According to r2SCAN+rVV10, the etch step (*Ge)SiH3 → *GeH + SiH2(g) (SiH2 leaving; once the site has reacted with 2 H2) on Si0.5Ge0.5(100)-(2×1), with one H on each dimer atom (at the Si that starts bonded to H at 1.48, H at 1.48, H at 1.49 and Ge at 2.39 Å, whose 1.48 Å bond breaks, whose 2.39 Å bond breaks, 1.22 nm² cell) (remark: its k-points omit Γ, so the gap may be too wide; may include the relief of strain in an etched pit; one random arrangement of the alloy) has an E_HOMO − E_vac of the slab (after the step, any gaseous product desorbed) of -5.09 eV and a position of the slab's lowest empty electronic level after the step and loss of any gaseous product (vacuum level set to zero) of -3.28 eV. At the scalar-relativistic CCSD(T) level, a free pair of neutral hydrogen and silver atoms (lowest potential curve found, separated-atom asymptote set to zero) (remark: not checked against measurements) shows a pair interaction energy at an interatomic distance of 0.05 Å of 8838.9 eV, a pair interaction energy at an interatomic distance of 0.07 Å of 5520.8 eV, a pair interaction energy at an interatomic distance of 0.1 Å of 3212.7 eV, a pair interaction energy at an interatomic distance of 0.125 Å of 2218.7 eV, a pair interaction energy at an interatomic distance of 0.15 Å of 1609.6 eV and a pair interaction energy at an interatomic distance of 0.2 Å of 947.2 eV.